Calculated properties

In the lab, HgSe (F-43m) shows an ionisation energy of 5.8 eV (photoelectric threshold).
Q: What does r²SCAN give for the (100) surface plane of HgSe (mercury selenide) (Pmmn) (8.7 Å thin film)?
A: The ionization potential is 5.7 eV.

Q: What does HSE give for a (001)-oriented MgNb2S4 surface (Pnnm) (6.7 Å thin film)?
A: The ionization potential is 4.4 eV.

Q: What does r2SCAN+rVV10 give for the (010) surface of CoAsS (Pca21) (11.0 Å film)?
A: The ionization potential is 5.1 eV.

Q: What does HSE give for a (11-20)-oriented Y2CF2 surface (P-3m1) (7.3 Å thin film)?
A: The ionization potential is 3.3 eV.

Q: What does LDA give for the (100) surface of In3Ga2P5 (C2) (4.5 Å film)?
A: The ionization potential is 4.6 eV.

Task: estimate the HSE result for the (110) surface of Li4UO5 (I4/m) (14.2 Å film).
Answer: ionization potential 6.4 eV

Task: estimate the rVV10 result for a 2D sheet of ScSb3Se4Te2 (Pm) (1L) (remark: doubtful).
Answer: ionization potential 4.9 eV

Q: What does r2SCAN+SOC give for a (100)-oriented AgTlI2 surface (I4/mcm) (4.1 Å thin film)?
A: The ionization potential is 5.7 eV.

Task: estimate the r²SCAN result for Te_S (site 2 of 2) in a sheet of HfS2Br2 (1 in every 12 substituted).
Answer: ionization potential 6.1 eV

Q: What does GGA-PBEsol give for a (110)-oriented ordered Ga0.2Al0.8N surface (I4/m) (4.6 Å thin film)?
A: The ionization potential is 5.2 eV.

Q: What does HSE give for the (110) surface plane of LiAlSe2 (lithium aluminum selenide) (I-42d) (4.1 Å thin film)?
A: The ionization potential is 6.9 eV.

Q: What does HSE06+D3 give for a 2D sheet of Ga2SnI6 (R3) (1L)?
A: The ionization potential is 6.5 eV.

Q: What does HSEsol give for a (10-10)-oriented Rb2NaRhCl6 surface (P-3m1) (12.0 Å thin film)?
A: The ionization potential is 6.5 eV.

Q: What does r²SCAN give for a 2D sheet of orthorhombic palladium disulfide (Pbca) (2-layer)?
A: The ionization potential is 5.3 eV.

Q: What does HSEsol give for the (11-20) surface of Y2ScN3 (P-3m1) (10.0 Å film)?
A: The ionization potential is 3.5 eV.

Q: What does r²SCAN give for the (010) surface of SrAu2SnSe4 (I222) (7.9 Å film)?
A: The ionization potential is 5.8 eV.

Q: What does r²SCAN give for a (110)-oriented PdAg2F5 surface (C2/c) (9.6 Å thin film)?
A: The ionization potential is 5.7 eV.

Q: What does HLE16 give for a (100)-cut slab of Rb2NiSb2 (with a thickness of about 7 Å, orientation given in the ordered crystal's own axes)?
A: The ionization potential is 2.9 eV.

Q: What does r2SCAN+D3(BJ) give for a 2D sheet of MgWO4 (magnesium tungstate) (C2/c) (2-layer)?
A: The ionization potential is 8.8 eV.

Task: estimate the EV93 result for a (010)-oriented AgCdInS3 surface (Cm) (8.1 Å thin film).
Answer: ionization potential 5.4 eV

Q: What does TASK give for the (101) surface of La2Pd2O5 (P42/m) (8.5 Å film)?
A: The ionization potential is 4.2 eV.

Task: estimate the r²SCAN result for W_Mo^× in a sheet of WMoSe2Te2 (periodic cell with 36 atoms).
Answer: ionization potential 5.1 eV

Q: What does HISS give for a 2D sheet of SnGeS2Se2 (P21/m) (1L) (remark: doubtful)?
A: The ionization potential is 7.0 eV.

Q: What does r2SCAN-L give for a sheet of Hf2SnSe6?
A: The ionization potential is 6.0 eV.